Mo(NH3)Cl5* → Mo(HCl)(NH2)Cl4* on the Mo/N-terminated β-Mo2N(001) surface
functional: rev-vdW-DF2
remark: this method puts whole depositions too far uphill
reaction energy with each species adsorbed separately: 2.01 eV

monoclinic HfO2 (space group P21/c), Mg on Hf's site next to a vacancy of O, in its lowest form at each charge
functional: HSE06
remark: the supercell may bias an open shell's anisotropy; not checked against measurements
linear strain dependence of the formation energy under in-plane biaxial tension on (001), defect charge -1, Fermi level pinned at the valence band edge: -11 meV/%
strain derivative of the defect formation energy under uniaxial tension along [100], charge state -1, Fermi level at the VBM: -45 meV/%

substitutional Ga on the Te site in freestanding 2H-MoTe2 monolayer
functional: r²SCAN+rVV10+SOC
remark: such values missed their lab check
(0/+) level relative to the valence band maximum: -0.27 eV
(0/+) level's depth below the conduction band minimum: 1.31 eV
absolute (+1/0) transition level (vacuum level = 0): -5.21 eV
(−/0) level relative to the valence band maximum: 0.44 eV
(−/0) level's depth below the conduction band minimum: 0.60 eV
absolute (0/-1) transition level (vacuum level = 0): -4.51 eV

clean, 2×1-reconstructed (001) face of silicon, band of the umbrella of GeH3 bonded to Si (one mode per cell) at the reacting site after the step GeH4(g) → GeH3* + H* (at the two atoms of one dimer (bare Si and bare Si)), supercell cross-section 2.4 nm²
functional: GGA-PBEsol
remark: not checked against measurements; the product may have lower forms
out-of-plane IR intensity per cell: 90 km/mol

the gas-phase dissociative ionization e⁻ + MoO2H → Mo(O)H + O⁺ + 2 e⁻
functional: PBE0-D3(BJ)//ωB97X-D3(BJ)
remark: not checked against measurements
thermochemical threshold at 0 K: 20.07 eV

α-cristobalite SiO2(101) surface with 4.9 single silanol groups per nm², N atom (in C7H13HfN2; bonded to 2 H and Hf; accepting an H bond from O) of the adsorbed product of the step O-Hf(C5H5)(NMe2)2* + NH3 → O-Hf(C5H5)(NH2)(NMe2)* + HNMe2 (earlier: HfCp(NMe2)3 binds at O-H and loses NMe2 as HNMe2), at a coverage of 0.61/nm²
functional: r²SCAN on r²SCAN+rVV10 geometries
remark: the product may have lower forms
initial-state Bader charge of N (no core hole): -1.40 e
q_Bader(N) with the core hole (hole charge included): -1.32 e
adsorbate Bader electron gain in the core-hole state (overstates charge transfer): 0.15

OH-terminated amorphous Al2O3 (7.2 OH nm⁻²), reaction [C2H5O]* + MoCl5 → Cl* + [C2H5O]MoCl4 at a full inhibitor layer of ethanol (bound by EtOH + OH* → C2H5O* + H2O; 5.4 per nm²), less one molecule per cell,, simulation cell cross-section 1.11 nm²
functional: rev-vdW-DF2//r²SCAN+rVV10
remark: not checked against measurements; in the adsorbed product the ligand only bridges to the surface; one patch of a glass that a learned potential made; the slab has a lower form
ΔE, separated reactants → adsorbed products: -0.70 eV

reactant complex of the gas-phase reaction Ru(C2H5)Cp(CO) + Si(OH)3(Si(OH)3) → Ru(Si(OH)3)2(C2H5)Cp(CO), singlet; second reactant: a molecular model of an oxygen vacancy, which is an Si-Si bond; surface modeled: silica
functional: ωB97X-D3(BJ)
d(Si–Si) of the breaking bond: 2.32 Å
Si–Si Mayer bond order (breaking bond): 0.88
ruthenium–silicon distance of the shorter bond formed during the reaction: 4.49 Å
Mayer bond order (MBO) of the shorter Ru–Si bond made in the reaction: 0.00
internuclear distance R(Ru–Si) for the longer bond formed on going from reactants to products: 5.11 Å
ruthenium–silicon Mayer bond order for the longer bond formed during the reaction: 0.00

TiSi2 (space group Cmcm), freestanding 0.53 nm (001) film, 3 monolayers, 300 K, transport along [1-10]
functional: r²SCAN
remark: not checked against measurements
Sharvin conductance per unit width with EF shifted by -0.2 eV: 4.67 G₀/nm
Sharvin conductance per unit width with EF shifted by -0.1 eV: 4.54 G₀/nm
Sharvin conductance per unit width with EF shifted by +0.1 eV: 4.62 G₀/nm
Sharvin conductance per unit width with EF shifted by +0.2 eV: 4.80 G₀/nm

bare Cu(111), reaction Hf(NMe2)4 → Hf(NMe2)3* + NMe2* (Hf(NMe2)4 = tetrakis(dimethylamido)hafnium) at a full inhibitor layer of butyl(dimethylamino)dimethylsilane (bound by SiMe2(nBu)(NMe2) → SiC8H20N* + ½ H2; 1.3 per nm²), 1.48 nm² cell, gas at 10 Pa
functional: transition-state theory on r²SCAN+rVV10
remark: not checked against measurements; an unconfirmed saddle; the inhibitors move aside, over an unknown barrier; with estimated vibrations
log10 of the prefactor of the reaction from the adsorbed state in s⁻¹ at 250 °C: 9.9
lg(k/s⁻¹) for the reaction starting from the adsorbed state, 250 °C: -1.1

saddle-point configuration for an inward H hop at the (Ni,Si)-terminated NiSi(010) surface, axes b < a < c, 1.7 H atoms/nm², between its most stable site up to 2.15 Å deep and that 2.15 to 4.3 Å deep
functional: rev-vdW-DF2
lower of the two H vibrational frequencies perpendicular to the path (host atoms fixed): 537 cm^-1
vibrational wavenumber of H in the frozen host (upper of two modes normal to the path): 1899 cm^-1

monoclinic (P21/c) Hf0.5Zr0.5O2 with La on 6.25% of the cation sites, Sc on 6.25% of the cation sites and compensating vacancies on 3.12% of the O sites, stress-free, one quasi-random Hf14Zr14La2Sc2O62 cell
functional: LDA
direction-averaged clamped-strain static permittivity: 19.0
lowest principal static dielectric constant at constant strain: 16.5
intermediate principal static κ at fixed strain: 19.3
largest principal low-frequency dielectric constant, clamped (fixed strain): 21.1